Simulation summary

Task: estimate the RPBE+D3(BJ) result for a 2D sheet of ordered Sb2Se0.5Te2.5 in Cm, monoclinic (2 layers) (remark: doubtful).
Answer: E_vac − E_VBM 4.8 eV

As measured, AlN (P63mc) has an ionisation energy of 9.5 eV (air-exposed epitaxial film, unchanged after sputter and anneal, synchrotron ARUPS).
Task: estimate the DFT (PBEsol) result for the 2H-AlN (11-20) surface (9.4 Å film).
Answer: E_vac − E_VBM 5.9 eV

Q: What does DFT (LDA) give for the HgZn4Se3Te2 (11-20) surface in R3m, rhombohedral (4.2 Å film)?
A: The E_vac − E_VBM is 5.8 eV.

Q: What does DFT (PBEsol) give for the Pb3S2Se (110) surface in I4/mmm, tetragonal (9.0 Å film)?
A: The E_vac − E_VBM is 4.4 eV.